First-principles data

the second intermediate in the aqueous cleavage of the Si-O bond of Si(OH)3-OAs(OH)2 (a cluster model of arsenic-doped oxide) by H3PO4 (3 further explicit waters, etchant at 1 mol/L, associative path; at this point: adduct) was studied in B3LYP-D4/C-PCM, where its silicon–oxygen separation along the bond to the leaving group equals 1.975 Å.
Within B3LYP-D4/C-PCM, the first intermediate in the aqueous cleavage of the Si-O bond of SiF3-OSi(OH)F2 (a cluster model of SiO2) by water (3 further explicit waters, in pure water, associative path; at this point: adduct) is found to have a silicon–oxygen separation along the bond to the leaving group of 1.636 Å.
the first transition state in SiO2 etching by aqueous HF with H3O⁺, modeled as Si-O bond breaking in the SiF3-OSi(OSiH3)3 cluster (3 further explicit waters, etchant at 1 mol/L, its parts already together, associative path; at this point: Si-F forms and H transfer) was studied in B3LYP-D4/C-PCM, where its silicon–oxygen separation along the bond to the leaving group equals 1.596 Å, its imaginary-mode frequency νi (magnitude) equals 105 1/cm, its forming Si–F bond distance equals 2.365 Å and its entering group–reaction centre–leaving group angle equals 80 degrees.
the gas-phase transition state leading from H2O and cyclic OSiH2OSiH2 to HOSiH2OSiH2OH (singlet path; second reactant: a molecular model of a siloxane ring of two Si; surface modeled: silica) was studied in ωB97X-D3(BJ), where its forming Si–O bond length equals 1.87 Å and its Si–O Mayer bond order (forming bond) equals 0.69.